At the r2SCAN level, Hg2Cd6S7Se (space group P3m1) shows a mean electron mass of 0.10 m_e.
At the r2SCAN level, CuSrSeF (space group #129) shows a mean electron mass of 0.28 m_e.
According to optB88-vdW, LuAsO₃ (space group #160) has a mean electron mass of 0.91 m_e.
According to PBEsol, lead(II,IV) oxide (space group #55) (uniaxially strained by +0.5% along [100]) has a mean electron mass of 0.56 m_e.
At the SCAN+rVV10 level, stannous oxide (space group #29) (uniaxially strained by +1.5% along [100]) shows a mean electron mass of 0.50 m_e.
At the PBEsol level, Rb₃SbSeTe₃ (space group #160) shows a mean electron mass of 0.50 m_e.
According to r2SCAN, CaMgMo2N6 (space group P1) (-2% biaxial strain in the (010) plane) has a mean electron mass of 0.85 m_e.
At the TASK level, C4H4I2ZnN2 (space group Imma) shows a mean electron mass of 2.03 m_e.
According to HSE12s, Al₄Ga₂P₃Sb₃ (space group #115) (-3.6% biaxial strain parallel to (001), zero out-of-plane strain) has a mean electron mass of 0.26 m_e.
At the TASK level, calcium thioaluminate (space group #97) (uniaxially strained by -1.6% along [100]) shows a mean electron mass of 0.54 m_e.
At the r²SCAN-L level, beta-beryllia shows a mean electron mass of 0.59 m_e.
At the SCAN+rVV10 level, SiN2 (space group Pa-3) (+2.4% biaxial strain in the (001) plane, other dimensions held) shows a mean electron mass of 0.60 m_e.
At the optB88-vdW level, CdI2-type nickel dioxide (uniaxially strained by +1.6% along [11̄00]) (remark: doubtful: it relaxed to a cell whose proportions differ from the given one's by over 8%) shows a mean electron mass of 0.77 m_e.
According to rVV10, C₄H₆N₂O₄ (space group #2) (pressure: 1 GPa) (remark: doubtful) has a mean electron mass of 5.57 m_e.
According to HSE06, InSiO₃ (space group #162) has a mean electron mass of 0.35 m_e.
According to vdW-DF-C09, ordered MgS₀.₁₂₅Se₀.₈₇₅ (space group #156) has a mean electron mass of 0.20 m_e.